Calculated properties

Formula  Symmetry  Case  Functional  Remark  Result
AlSb  F-43m  B substituting for Al at an intrinsic stacking fault (ISF) on (111), 0 charge state, referenced to the corresponding site in the bulk  PBEsol on rescaled r2SCAN geometries (VASP)  not checked against measurements  site energy at 0.5 Å from the fault center toward the cation face (hexagonal stacking) 0.026 eV; site energy E_site in hexagonal (ABA) stacking at a distance of 3.1 Å from the central plane of the fault in the anion-face direction 0.041 eV; E_site at d = 4.0 Å from the fault center (cation-face side, cubic layer) -0.008 eV
sapphire (Al2O3)  -  Br_i defect, lowest-energy structure on the migration pathway  DFT-r2SCAN  not checked against measurements  relaxation volume for q = -1, E_F at the VBM 28.2 Å³; defect relaxation volume in charge state -1 at E_F = E_CBM 20.3 Å³
an isolated pair of neutral Re and Hg atoms  -  lowest electronic state found, head-on collision, by centre-of-mass energy  scalar-relativistic ωB97M-V  not checked against measurements  minimum approach distance at an energy of 300 eV 1.023 Å; minimum approach distance at an energy of 1000 eV 0.782 Å; minimum approach distance at an energy of 3000 eV 0.590 Å
amorphous In-Ga mixed oxide with a molar In-to-Ga ratio of 3:1  -  In atom (bonded to 6 O at 2.11 to 2.24 Å), pristine structure from quench run 4  LAK on r2SCAN geometries  such values missed their lab check, which had only other elements; a learned potential made the glass  ¹¹⁵In C_Q 165 MHz